Computed values

Q: What does DD-RSH-CAM give for Rb6OTe2 (P-3m1, #164)?
A: The calculated Eg^dir is 3.480 eV.

Q: What does PET-OMat-S+D3(BJ) (machine-learned potential) give for ZrVI6 (P-31m) (at 8 GPa) (remark: not the ground state)?
A: The mean atomic volume is 27 Å^3/atom.

Q: What does HSE12s give for Ti2HfBi (P4/mmm)?
A: The C13 is 77.39 GPa, the C33 is 198.7 GPa, the C44 is 86.26 GPa and the VRH Poisson's ratio is 0.276.

Task: estimate the HISS result for CoB (cobalt monoboride) (Pnma, #62) (+0.8% (001) biaxial strain) (remark: without LO-TO splitting).
Answer: ω_max(Γ) 724 1/cm

Task: estimate the DFT-PBEsol result for BeZnTe2 (P-4m2) (+1.5% uniaxial strain along [001]).
Answer: lowest ω_opt(Γ) (< 0 if imaginary) 71.84 1/cm, average electronic part of the relative permittivity 8.325 and orientationally averaged refractive index in the long-wavelength limit 2.885

Q: What does DFT (LDA) give for CeSH (P6_3/mmc, #194)?
A: The mean atomic volume is 15 Å^3/atom.

Task: estimate the DFT (LDA) result for Sn4Ge2SeS5 (Cm, #8).
Answer: mean atomic volume 22 Å^3/atom

Q: What does PET-OMat-S (machine-learned potential) give for Zr2TiPdSi4 (Pm)?
A: The bulk modulus B is 136 GPa.

Task: estimate the AM05+U result for Ca2CdZn2Te5 (I-4m2, #119).
Answer: calculated band gap Eg 1.4 eV

Task: estimate the DFT (r2SCAN) result for weberite-type La3TaO7 (-1% uniaxial strain parallel to [010]).
Answer: calculated band gap Eg 3.9 eV
In the lab, unstrained La3TaO7 (orthorhombic weberite, Cmcm) shows a band gap of 4.6 eV.

Q: What does DFT-PBEsol give for Cd2MgSTe2 (P3m1) (remark: without LO-TO splitting)?
A: The ω_max(Γ) is 284 1/cm.

Task: estimate the DFT-PBEsol result for GaSn3C3N (Pm).
Answer: lowest ω_opt(Γ) (< 0 if imaginary) 95.69 1/cm